Calculated properties

With r2SCAN+rVV10, we obtain for a film of LiCl (100) on Li₂S (111) a work of separation of 0.374 J/m2, a shortest nearest-neighbor distance across the interface of 2.44 Å and a dipole-induced potential shift at the interface of 0.504 eV.

With r2SCAN+rVV10, we obtain for Fm-3m VN(100) on Ccce AuSn4(010) a work of separation of 0.872 J/m2, a shortest nearest-neighbor distance across the interface of 2.91 Å and a contact potential difference (CPD) of -0.683 eV.

Calculations on a film of NaBr (100) on AlP (110) with r2SCAN+rVV10 yield a work of separation of 0.259 J/m2, a shortest nearest-neighbor distance across the interface of 2.53 Å and a dipole-induced potential shift at the interface of -1.66 eV.

With r2SCAN+rVV10, we obtain for a film of GdGaO₃ (110) on Zn₂PN₃ (100) a work of separation of 1.64 J/m2, a shortest nearest-neighbor distance across the interface of 1.98 Å and a dipole-induced potential shift at the interface of -0.652 eV.

With r2SCAN+rVV10, we obtain for a film of Y₃Ge₄ (001) on hexagonal GaN (10-10) (remark: this method failed a lab check: work of separation) a work of separation of 2.51 J/m2.

Calculations on a film of rhombohedral MoS₂ (0001) on RbYS₂ (0001) with r2SCAN+rVV10 yield a work of separation of 0.290 J/m2, a shortest nearest-neighbor distance across the interface of 3.47 Å and a dipole-induced potential shift at the interface of 2.76 eV.

Calculations on Pna21 ZnCl2(100) on Fm-3m BaS(100) with r2SCAN+rVV10 yield a work of separation of 0.789 J/m2, a shortest nearest-neighbor distance across the interface of 2.22 Å and a dipole-induced potential shift at the interface of 1.82 eV.

Calculations on a film of tetragonal PbTiO₃ (100) on CsPbCl₃ (100) with r2SCAN+rVV10 yield a work of separation of 1.08 J/m2, a shortest nearest-neighbor distance across the interface of 2.57 Å and a dipole-induced potential shift at the interface of -0.263 eV.